Relaxed structures from a DFT study of Mg substituting for Sc at the Σ11 (113)[1-10] symmetric tilt grain boundary in L12 Al3Sc

They can include metastable forms and reference structures, such as a clean host or a free molecule. Learned potentials proposed many of the starting structures, and made any amorphous part.

A slab (Al132MgSc43), relaxed in r2SCAN with the first 24 atoms held:
176
Lattice="11.5587 0 0 -2.8897 9.5839 0 0 0 39.16" pbc="T T F"
Sc -1.445 7.403 18.724
Sc 4.334 7.403 18.724
Al -0.007 2.579 18.839
Al 2.896 2.579 18.839
Al 5.773 2.579 18.839
Al 8.675 2.579 18.839
Al 1.444 7.412 18.81
Al 7.224 7.412 18.81
Al 4.334 4.71 20.189
Al 10.114 4.71 20.189
Sc 1.444 4.84 20.193
Sc 7.224 4.84 20.193
Al 0.034 9.574 20.193
Al 2.855 9.574 20.193
Al 5.814 9.574 20.193
Al 8.635 9.574 20.193
Al -0.008 2.581 21.546
Al 2.897 2.581 21.546
Al 5.772 2.581 21.546
Al 8.677 2.581 21.546
Al 1.444 7.412 21.581
Al 7.224 7.412 21.581
Sc -1.445 7.401 21.663
Sc 4.334 7.401 21.663
Al 4.331 5.282 6.407
Sc 1.456 4.774 6.489
Sc 7.213 4.773 6.482
Al -1.443 5.004 6.53
Al 11.481 0.024 6.616
Al 8.707 0.058 6.612
Mg 4.334 2.603 6.635
Al 3.011 0.04 6.696
Al 5.682 0.065 6.69
Al 1.496 2.142 7.614
Al 7.171 2.156 7.633
Al 0.026 6.998 7.649
Al 8.658 7.013 7.6
Al 5.839 7.056 7.629
Sc 10.113 2.279 7.665
Al 2.821 7.039 7.669
Al 2.946 4.328 8.883
Al 5.73 4.334 8.881
Al 0.011 4.376 8.927
Al 8.656 4.384 8.924
Sc -1.459 9.121 9.012
Sc 4.35 9.119 9.024
Al 1.445 9.155 9.038
Al 7.223 9.198 9.019
Al 2.913 1.76 10.096
Al 5.758 1.76 10.101
Al -1.442 6.518 10.136
Al 4.335 6.502 10.123
Al 0.023 1.769 10.159
Al 8.649 1.77 10.161
Sc 1.448 6.507 10.227
Sc 7.225 6.539 10.202
Al 1.457 3.914 11.418
Sc 4.337 3.927 11.415
Al 7.215 3.925 11.413
Sc 10.113 3.929 11.402
Al -0.008 8.705 11.437
Al 2.898 8.705 11.437
Al 5.778 8.712 11.443
Al 8.678 8.711 11.442
Al 4.335 1.315 12.637
Al 10.115 1.319 12.644
Sc 1.446 1.317 12.654
Sc 7.225 1.319 12.654
Al -0.008 6.096 12.669
Al 2.899 6.095 12.662
Al 5.777 6.098 12.656
Al 8.675 6.099 12.664
Al -0.004 3.493 13.891
Al 2.894 3.487 13.889
Al 5.779 3.489 13.889
Al 8.673 3.494 13.891
Al -1.444 8.283 13.899
Sc 1.445 8.288 13.881
Al 4.335 8.284 13.899
Sc 7.225 8.287 13.888
Al 0.002 0.885 15.121
Al 2.889 0.884 15.121
Al 5.781 0.883 15.12
Al 8.666 0.884 15.121
Al 1.445 5.668 15.14
Al 7.226 5.668 15.14
Sc -1.445 5.664 15.167
Sc 4.336 5.659 15.157
Al 2.888 7.849 16.341
Al 5.781 7.848 16.343
Al 0.002 7.852 16.343
Al 8.666 7.85 16.345
Sc 1.446 3.054 16.357
Al 4.335 3.05 16.385
Sc 7.224 3.053 16.357
Al 10.114 3.051 16.385
Sc 4.335 0.417 17.578
Sc 10.113 0.418 17.575
Al 1.445 0.471 17.633
Al 7.225 0.471 17.633
Al 0.009 5.195 17.641
Al 2.881 5.195 17.641
Al 5.789 5.196 17.639
Al 8.659 5.196 17.641
Al 0.01 5.197 22.746
Al 2.88 5.197 22.745
Al 5.789 5.197 22.745
Al 8.659 5.198 22.745
Sc 4.335 0.42 22.807
Sc 10.114 0.42 22.807
Al 1.445 0.47 22.753
Al 7.224 0.47 22.754
Sc 1.445 3.052 24.02
Al 4.335 3.053 24.006
Sc 7.224 3.052 24.02
Al 10.114 3.053 24.006
Al 2.888 7.854 24.05
Al 8.667 7.854 24.05
Al 0.001 7.855 24.05
Al 5.78 7.855 24.05
Sc -1.445 5.668 25.231
Al 1.445 5.674 25.228
Sc 4.335 5.668 25.231
Al 7.224 5.674 25.228
Al 0.004 0.88 25.263
Al 2.886 0.88 25.263
Al 5.783 0.88 25.263
Al 8.665 0.88 25.263
Al 0.005 3.494 26.49
Al 2.885 3.494 26.49
Al 5.784 3.494 26.489
Al 8.665 3.494 26.49
Al -1.444 8.279 26.523
Sc 1.445 8.291 26.511
Al 4.335 8.279 26.522
Sc 7.224 8.291 26.511
Sc 1.445 1.319 27.739
Al 4.335 1.32 27.719
Sc 7.224 1.319 27.739
Al 10.114 1.32 27.719
Al 0.007 6.09 27.718
Al 2.884 6.089 27.717
Al 5.787 6.09 27.717
Al 8.663 6.089 27.717
Sc 4.334 3.909 28.937
Sc 10.114 3.909 28.936
Al 1.445 3.903 29.03
Al 7.224 3.903 29.03
Al 0.012 8.73 29.002
Al 2.877 8.731 29.003
Al 5.792 8.73 29.002
Al 8.656 8.73 29.003
Al 0 1.754 30.217
Al 2.889 1.754 30.219
Al 5.779 1.754 30.217
Al 8.669 1.754 30.219
Al -1.445 6.542 30.157
Sc 1.445 6.51 30.167
Al 4.335 6.542 30.157
Sc 7.224 6.51 30.167
Al -0.025 4.381 31.531
Al 2.914 4.381 31.53
Al 5.755 4.381 31.531
Al 8.694 4.381 31.53
Sc -1.445 9.216 31.492
Sc 4.335 9.216 31.492
Al 1.445 9.075 31.6
Al 7.224 9.075 31.6
Al 1.445 2.371 32.603
Al 7.225 2.371 32.603
Al -0.083 6.944 32.563
Al 2.973 6.944 32.561
Al 5.696 6.944 32.562
Al 8.752 6.943 32.561
Sc 4.335 2.118 32.659
Sc 10.114 2.118 32.659
